dehydrated a-SiO2 surface carrying free OH groups (1.4 per nm²) alongside strained, exposed Si atoms, surface O atom (bonded to 2 Si, and to Hf of the adsorbate; 1.0 Å below the adsorbate-free surface's top heavy atom; one of 2 alike) beside intact adsorbed HfF4, θ = 0.69 nm⁻² / PBEsol ΔSCF on r2SCAN+rVV10 geometries (remark: its lab check passed, but had no case like this; one small patch, and a learned potential made the glass; the surface is metastable, as it has a lower form; partly dissociated, with a bond stretched by over 18%; at best metastable, as a reacted form is lower) / O 1s binding energy (referenced to the vacuum level of the adsorbate-free surface, calibrated to one measured line): 537.90 eV / O 1s CLS relative to the substrate component: -0.28 eV